Formula; Symmetry; Case; Functional; Remark; Result
dissociative electron attachment to gas-phase SnHCl3 yielding SnCl3⁻ + H; -; -; B2GP-PLYP-D3(BJ)//ωB97X-D3(BJ); not checked against measurements; thermodynamic threshold (T = 0 K) -1.29 eV
amorphous In-Ga-Zn-O (In:Ga:Zn = 5:1:3); -; O atom (bonded to 3 In at 2.06 to 2.13 Å), non-defective cell, melt-quench realization 2; HSE06 on r2SCAN geometries; "such values missed their lab check; a learned potential made the glass"; ¹⁷O QCC (C_Q) 6.66 MHz
Mg3Au; P-3c1; r2SCAN-optimized geometry; LAK + Boltzmann transport with a constant mean free path; not checked against measurements; "three-axis average of the transverse orbital MR at a field-mean free path product of 100 T nm 8.5 %; three-axis average of the transverse orbital MR at a field-mean free path product of 1000 T nm 110 %; orbital magnetoresistance with field parallel to current (average of three axes, B times mean free path = 100 T nm) 4.6 %; orbital magnetoresistance with field parallel to current (average of three axes, B times mean free path = 1000 T nm) 39 %"
bilayer of α-In2Se3-type In2S3 (fourfold side down) in AbBcA BcCaB stacking; -; stacking listed bottom to top, anions in uppercase; rev-vdW-DF2 with spin-orbit coupling; "not checked against measurements; rough, as the gap is nearly or fully closed; a layer's own planes slip at some shifts, so it may keep its form only by symmetry"; "top of the valence band at 0.29 of the distance from Γ to M referred to the vacuum level above -7.186 eV; wavefunction weight on layer 1 from the bottom at the valence band edge Ev 0.00 %; wavefunction weight on layer 2 from the bottom at the valence band edge Ev 100 %; zone-center conduction-band minimum (CBM) measured from the upper-surface vacuum level -7.181 eV; layer-projected weight of the conduction band minimum (CBM) on layer 1 from the bottom 90 %; layer-projected weight of the conduction band minimum (CBM) on layer 2 from the bottom 10 %"
SiH2I_ads → SiHI_ads + H_ads on silicon-terminated NbSi2(10-12); -; -; RPBE//rev-vdW-DF2; "a bond is so stretched that an adsorbate may be little more than its pieces; further bonds break past the saddle"; intrinsic activation energy of the surface step, from the adsorbed reactant 0.15 eV
polar orthorhombic Hf0.5Zr0.5O2 containing Si on 6.25% of cation sites and uncompensated V_O on 3.12% of O sites; -; stress-free, one Hf15Zr15Si2O62 SQS, monodomain, 1 = long axis, 3 = polarization direction with fluorite as the nonpolar reference; DFT-PBEsol; "not checked against measurements; the polar phase is strongly distorted"; "elastic tensor component C11 300 GPa; elastic tensor component C22 360 GPa; elastic tensor component C33 366 GPa; elastic tensor component C23 125 GPa; elastic tensor component C13 99 GPa; elastic tensor component C12 122 GPa"
amorphous In-Zn oxide (In:Zn = 1:2); -; "In atom (neighbours O at 2.13, 2.14, 2.15, 2.15, 2.27 and 2.36 Å; nearest metal Zn at 3.08 Å; 6.1 Å from the defect) at an O vacancy holding one H (charge 0; as H on metal; the missing O was bonded to 4 Zn; nearest metals Zn at 1.7 Å, Zn at 1.8 Å, Zn at 2.3 Å, Zn at 3.2 Å and Zn at 3.4 Å)"; LAK on r2SCAN geometries; "a learned potential made the glass; this form is never the stable one in HSE06"; "integrated s spin density within the atom's PAW sphere 0.001 electrons; p contribution to the atom's net spin in its projector augmented-wave (PAW) sphere 0.000 electrons; d spin density integrated over the atom's PAW sphere 0.000 electrons"
low-density a-InGaZnO4 model with ρ = 5.24 g·cm⁻³; -; "Ga atom (bonded to 4 O; 3.57 Å from the defect) at an O vacancy holding one H (charge +1; as H on metal; the missing O was bonded to 1 Ga and 2 Zn; nearest metals Ga at 1.6 Å, Zn at 2.0 Å, Zn at 2.1 Å, Zn at 3.4 Å and Ga at 3.6 Å)"; DFT-r2SCAN; "such values missed their lab check; a learned potential made the glass; the sign means little, as η is near 1"; "nuclear quadrupole coupling constant C_Q of ⁷¹Ga 22.0 MHz; electric-field-gradient (EFG) asymmetry η 1"
Si42C10O64 model of amorphous silicon oxycarbide containing 9 at.% carbon and no hydrogen; -; reaction Si-O + HCl → Si-Cl + H-O of one molecule with one Si-O bond, single typical site, bond length 1.63 Å, target Si coordination: 4 O, leaving O coordination: 2 Si, bond angle at O: 134°, evaluated for the reaction product; r2SCAN+rVV10; "the glass is a bond-switching model; the attacked bond doesn't fully break"; "atoms-in-molecules (AIM) charge on the Si undergoing attack 3.19 e; net Bader charge on the departing O -1.52 e; Bader charge on the Cl atom of the molecule -0.75 e; Bader effective charge of the H atom that undergoes transfer 0.68 e"
oxygen vacancy with incorporated chlorine near the interface of amorphous SiO2 on amorphous InGaZnO4, model 2; -; 5.7 angstroms inside the SiO2 (amorphous) from interface 1; DFT-HSE06; one site in one model; "total spin magnetisation in charge state 0 1 μ_B; Cl–Si bond length, the shortest bond of the Cl atom, in charge state 0 2.014 Å; q_IAO(Cl), charge state 0 -0.27 e; largest Hirshfeld atomic magnetic moment, on Si, in charge state 0 0.66 μ_B"
amorphous In-Ga-Zn-O (In:Ga:Zn = 1:1:4); -; "Zn atom (bonded to 5 O; 3.44 Å from the defect) at an O vacancy holding one H (charge -1; as H on metal; the missing O was bonded to 1 In, 1 Ga and 2 Zn; nearest metals Zn at 1.6 Å, In at 1.6 Å, Zn at 2.1 Å, Zn at 2.4 Å and Ga at 2.9 Å)"; HSE06 on r2SCAN geometries; "such values missed their lab check; a learned potential made the glass; it may ionize in a larger cell; metals trap two of the electrons, and in HSE06 such forms are almost never as stable as charge +1; the sign means little, as η is near 1"; QCC C_Q for Zn-67 22.5 MHz
amorphous In-Zn oxide (In:Zn = 1:3); -; Zn atom (bonded to 5 O at 1.97 to 2.17 Å), defect-free, quenched sample 1; LAK on r2SCAN geometries; "such values missed their lab check; a learned potential made the glass"; QCC C_Q for Zn-67 14.2 MHz
YNiGe3; Cmmm; after r2SCAN structural relaxation, unit cell with a < c < b; DFT-PBEsol; -; "G/A (ballistic) across (001) 0.428 ×10¹⁵ S/m²; G/A (ballistic) across (100) 0.446 ×10¹⁵ S/m²; G/A (ballistic) across (010) 0.210 ×10¹⁵ S/m²; G/A (ballistic) across (110) 0.439 ×10¹⁵ S/m²; G/A (ballistic) across (101) 0.412 ×10¹⁵ S/m²; G/A (ballistic) across (011) 0.423 ×10¹⁵ S/m²"
amorphous SiO2 sandwiched between TiN(001) electrodes with 1.7 additional O atoms/nm²; -; "O vacancy (3.8 Å into the amorphous SiO2 from the electrode's outer plane; nearest its centre are Si at 1.3 Å, Si at 1.4 Å and O at 2.3 Å) in a stack"; PBEsol on r2SCAN geometries; "atoms' shifts narrowly missed their lab check; one small model of the interface"; "change in initial-state O 1s binding energy caused by the defect at one atom 4.2 Å from its centre 0.03 eV; change in initial-state Ti 2p binding energy caused by the defect at one atom 4.2 Å from its centre 0.01 eV; change in initial-state O 1s binding energy caused by the defect at one atom 4.3 Å from its centre 0.01 eV"
W at the (11-21)[1-100] symmetric tilt grain boundary of hcp Ru; -; most favorable segregation site, 1 solute per 0.84 nm²; DFT-r2SCAN; -; "closest W-Ru separation at the solute atom 2.57 Å; QTAIM charge of the W solute 0.91 e; Voronoi cell volume of the W solute 13.9 Å^3"
decomposition of chemisorbed or physisorbed CHNH to surface-bound CNH and H on Co/Si-terminated CoSi(100); -; -; r2SCAN+rVV10//rev-vdW-DF2; "the same calculation in rev-vdW-DF2 missed its lab check; the slab's lower magnetic state isn't used"; intrinsic activation energy of the surface step, from the adsorbed reactant 0.95 eV
excess Ga atom in non-crystalline In2O3; -; charge +3, Fermi level at the gap centre, ⟨lowest-energy site⟩ averaged over the simulation cells; DFT-r2SCAN; "not checked against measurements; a learned potential made the glass"; "solution energy referenced to bulk Ga -4.49 eV; solution energy relative to an isolated Ga atom -7.33 eV"
5-layer stack of WSe2 in AbA BaB AcA CaC AcA stacking; -; stacking listed bottom to top, anions in uppercase; HSE06 on r2SCAN+rVV10 geometries; not checked against measurements; "ΔV (electrostatic potential averaged over atomic sites, layer 2 − layer 1, counted from the bottom) 7.1 mV; ΔV (electrostatic potential averaged over atomic sites, layer 3 − layer 2, counted from the bottom) -44.4 mV; ΔV (electrostatic potential averaged over atomic sites, layer 4 − layer 3, counted from the bottom) -0.8 mV; ΔV (electrostatic potential averaged over atomic sites, layer 5 − layer 4, counted from the bottom) -7.5 mV"
loss of Br⁻ from GaClBr2 on gas-phase electron attachment to leave neutral GaClBr; -; -; r2SCAN-D4//ωB97X-D3(BJ); not checked against measurements; thermodynamic threshold (T = 0 K) 0.17 eV
fluorosilicate glass (SiOF) with 7% F (modelled as Si36F8O68); -; reaction Si-F + HCl → Si-Cl + HF of one molecule with one Si-F bond, mean over 3 typical bonds; r2SCAN on r2SCAN+rVV10 geometries; "barely checked against measurements; the glass is a bond-switching model; probably about 0.2 eV too low, to judge by coupled cluster on molecules"; "relative TS energy ΔETS (w.r.t. the gas-phase reactant and guest-free glass) 1.83 eV; reaction barrier measured from the molecule's most stable state beside the bond 1.96 eV"
AuTl2; I4/mcm; r2SCAN structure; LAK + Boltzmann transport with a constant relaxation time; the same calculation in r2SCAN missed its lab check on Hall coefficients for a constant mean free path; "ordinary RH (B ∥ a, B → 0, 295 K) -4.30 ×10⁻¹⁰ m³/C; 295 K low-field ordinary Hall coefficient (B along c, electrons negative, holes positive) -0.828 ×10⁻¹⁰ m³/C; direction-averaged initial slope dρ_H/dB of the ordinary Hall resistivity at 295 K (negative if electron-like) -3.14 ×10⁻¹⁰ m³/C"
cleavage of the Hf-O bond in Hf(OH)3-OSi(OH)3 (a model cluster for Hf silicate) by aqueous HCl; -; extra explicit H2O: 3, etchant: 1 mol/L, preassociated, pathway: metal binds incoming ligand first; ωB97M-V/SMD//B3LYP-D4; "this method missed its lab check; no saddle was found, so a constrained structure stands in for it; includes the metal's uptake of water; the metal may hold too few waters; forms with a further bridge, which can be much lower, were left out"; ΔG(TS3, Hf–O cleavage) vs. separated reactants at 25 °C -16.0 kJ/mol
aqueous-phase reaction of Zn(OH)(OIn(OH)2(H2O))(H2O)2 with HF to give InF(OH)2(H2O) and Zn(OH)2(H2O)2; -; non-ionized species at 1 mol·L⁻¹ in pure water, solvent not modeled explicitly; PBE0-D3(BJ)/SMD//B3LYP-D4; "checked against only a few measurements; the continuum hydrates HF too weakly"; ΔG_rxn at 25 °C 24.1 kJ/mol
threefold-coordinated Ge atom bonded to two Ge and one O, close to the Al2O3/Ge(001) interface; -; 0.3 Å into the Ge from interface 2, the lower (001) face of Ge against Al2O3, total charge +1, reaction: Ge-H → bare Ge + H in a nearby bond; r2SCAN + transition-state theory with a kT/h prefactor; "one path at one site in one model; a route with other bond changes is lower; a carrier stays in the bands, so the reacting atoms have another charge; not checked against measurements"; "log10 of the ZPE-corrected forward rate constant in s⁻¹ at 125 °C -8.6; log10 of the ZPE-corrected forward rate constant in s⁻¹ at 400 °C 0.4; log10(k_reverse [s⁻¹]) at 125 °C, incl. ZPE 8.9; log10(k_reverse [s⁻¹]) at 400 °C, incl. ZPE 10.8"